DFT results

crystal & case & theory & remark & result \\
\hline
NH₃ on hydroxylated α-quartz SiO₂(0001) with 9.7 geminal (Q2) silanols per nm² & coverage 0.70 per nm², intact & r2SCAN+rVV10 & - & slab deformation energy 0.36 eV; E_def(adsorbate) 0.00 eV; interaction energy of the deformed adsorbate and surface -0.95 eV; non-local van der Waals contribution to the adsorption energy -0.08 eV; ΔE_ZPE on adsorption 0.10 eV; maximum harmonic frequency of the adsorbate 3596 cm^-1 \\
bare TiN(100) vs. amorphous SiO₂ (4.1 OH nm⁻²) & initial uptake of tricarbonyl(trimethylenemethane)ruthenium after the inhibitor thiophene (100 Pa; a layer with a one-molecule gap in each cell wherever it stays), precursor at 10 Pa & transition-state theory on rev-vdW-DF2//r2SCAN+rVV10 (no better than guessing on published processes) & this method missed its lab check on sticking probabilities; first steps on ideal surfaces, not a film's selectivity; one patch of a glass that a learned potential made; the limits are for a further step that takes 1 s or no time; the reference surface relaxed to a lower form; the slab has a lower form; this approach missed its lab check on selectivity & lower limit of log10(uptake rate on TiN(100) / uptake rate on SiO₂) at 150 °C 2.6; lower limit of log10(uptake rate on TiN(100) / uptake rate on SiO₂) at 250 °C -0.4; lower limit of log10(uptake rate on TiN(100) / uptake rate on SiO₂) at 350 °C -2.2; log10(r_TiN(100)/r_SiO₂) upper bound (150 °C) 7.3; log10(r_TiN(100)/r_SiO₂) upper bound (250 °C) 7.9; log10(r_TiN(100)/r_SiO₂) upper bound (350 °C) 8.5 \\
single CuInP₂S₆-type layer of CuInP₂S₆ & in a form that is antipolar, with alternate rows of cells reversed, on the polar form's lattice & GGA-PBEsol & not checked against measurements & energy relative to the polar phase -22.2 meV per 10-atom cell \\
rhombohedral yttrium oxide fluoride & Wᵢ & DD-RSH-CAM & a lower state may be missing; a charge may not be stable; this method missed its lab check on levels & free-to-bound emission linewidth at room temperature (electron capture in charge state +3) 0.63 eV \\
Mo at the Ru(0001)/Ta-terminated WC-type TaN(0001) coincidence interface & substituting on the most open Ru site, one solute atom per 1.01 nm², matched at 16:13 surface cells, rotated by 13.9°, TaN strained by 2.2% and 2.2% & r²SCAN & not checked against measurements; an idealized interface, with no sites tried inside the TaN & E_seg relative to a substitutional site in bulk Ru (negative if bound) 0.17 eV \\
amorphous InGaZnO4 & O atom (bonded to 3 In and 1 Zn; 3.17 Å from the defect) at an O vacancy holding one H (charge -1; as H on metal; the missing O was bonded to 1 Ga and 3 Zn; nearest metals Zn at 1.8 Å, Zn at 1.9 Å, Zn at 2.0 Å, Ga at 3.0 Å and In at 3.3 Å) & LAK on r2SCAN geometries & such values missed their lab check; a learned potential made the glass; it may ionize in a larger cell; metals trap two of the electrons, and in HSE06 such forms are almost never as stable as charge +1 & electric quadrupole coupling constant C_Q of the O-17 nucleus -3.01 MHz \\
zincblende GeSi & Ca_Si, ordered model, charge -2, Ca relaxed off the site, no free-carrier scattering, 1e20 defects/cm³ & PBEsol (partly with r2SCAN force constants) + T-matrix and Boltzmann transport & the same calculation in r2SCAN missed its lab check on dopants that give free carriers; from a small supercell, whose images affect the defect strongly; the real, disordered material conducts heat much less well; rough, as an atom is too loosely held to be harmonic & LTC at room temperature with a 20 nm boundary MFP 6.00 W/m-K; LTC at room temperature with a 100 nm boundary MFP 10.3 W/m-K; LTC at room temperature with a 1000 nm boundary MFP 15.6 W/m-K \\
the aqueous cleavage of the Ge-Si bond of GeH3-SiH3 (a cluster model of SiGe) by F⁻ & 3 further explicit waters, etchant at 1 mol/L, direct path with no adduct & LC-ωPBE-D3(BJ)/SMD//B3LYP-D4 & this method missed its lab check; no saddle was found, so a constrained structure stands in for it; in ωB97M-V/SMD it lies below a neighboring minimum, so is no barrier from that side & Gibbs free energy of the first transition state (Ge-F bond formation and Ge-Si bond cleavage) relative to the separated reactants at 25 °C 171.8 kJ mol⁻¹; Gibbs free energy of TS2 (Ge–O bond formation) relative to the separated reactants at 25 °C 176.8 kJ mol⁻¹ \\
Al3≡N• dangling bond near the Al₂O₃/Al₀.₂₅Ga₀.₇₅N(0001) interface & 1.1 Å into the Al0.25Ga0.75N from interface 2, the N face, (000-1), of Al0.25Ga0.75N against Al2O3, total charge 0, reaction: N• + H2 → N-H + H & HISS & one path at one site in one model; the H2 is bound to the site; the released atom ends up bonded, not free; a doubtful saddle; no saddle lies above both ends; not checked against measurements & relative energy of the transition state (zero: separated neutral dangling bond and H₂ gas molecule) 0.66 eV \\
clean Mo(110) surface & reaction HfCl4 → HfCl3* + Cl* at a full inhibitor layer of butylphosphonic acid (bound by BuPO3H2 → PC4H10O3* + ½ H2; 5.9 per nm²), less one molecule per cell,, 1.54 nm² cell & r2SCAN+rVV10 & not checked against measurements; a lower path may exist; an unconfirmed saddle; the reference layer relaxed to a lower form; the top may be a constrained point on the way into the layer & energy of the transition state with respect to the separated reactants 1.23 eV; energy barrier with respect to the adsorbed state 1.63 eV; increase in TS energy caused by the inhibitor, relative to the uninhibited surface, each at its best site 4.41 eV \\
[TaOF₃(OH)(H₂O)]- in aqueous media & octahedral, singlet & B3LYP-D4/C-PCM with 12 explicit outer waters & - & average tantalum–fluorine bond length 1.977 Å; average tantalum–oxo bond length 1.783 Å; mean bond length ⟨Ta–OH⟩ 1.971 Å; mean Ta–O(water) bond distance 2.338 Å; number of H-bonds donated to outer-shell waters 3; number of H-bonds accepted from outer-shell waters 7 \\
non-crystalline In–Ga–Zn oxide with [In]:[Ga]:[Zn] = 3:1:2 & In atom (bonded to 5 O; 2.83 Å from the defect) at interstitial H (charge -1; as a hydroxyl; nearest metals In at 2.7 Å, In at 2.8 Å, In at 2.8 Å, Ga at 2.9 Å and Zn at 3.3 Å) & LAK on r2SCAN geometries & such values missed their lab check, which had only other elements; a learned potential made the glass; it may ionize in a larger cell; metals trap two of the electrons, and in HSE06 such forms are almost never as stable as charge +1 & C_Q(¹¹⁵In) -271 MHz \\